Computed values

1. Sr4Cu2O7 (C2/m), temperature: 600: Boltzmann equation in the hybrid HSE06 orientationally averaged κph at T = 600 K from the BTE with HSE06 force constants 1.31 W/(m·K), lattice contribution to the thermal conductivity at 600 K, minimized over direction (Boltzmann equation, HSE06 hybrid functional) 1.18 W/(m·K), lattice thermal conductivity anisotropy ratio κ_max/κ_min at 600 K (BTE, HSE06) 1.34, average fractional linewidth Γ/ω at T = 600 K from the HSE06 phonon BTE 6.80 %, fractional contribution of the wave-like channel to κph at T = 600 K (BTE, HSE06 force constants) 39.56 %
2. Y3CuO6 (P-1), temperature: 600: Boltzmann equation in the hybrid HSE06 orientationally averaged κph at T = 600 K from the BTE with HSE06 force constants 3.46 W/(m·K), lattice contribution to the thermal conductivity at 600 K, minimized over direction (Boltzmann equation, HSE06 hybrid functional) 3.02 W/(m·K), lattice thermal conductivity anisotropy ratio κ_max/κ_min at 600 K (BTE, HSE06) 1.29, average fractional linewidth Γ/ω at T = 600 K from the HSE06 phonon BTE 6.77 %, fractional contribution of the wave-like channel to κph at T = 600 K (BTE, HSE06 force constants) 18.61 %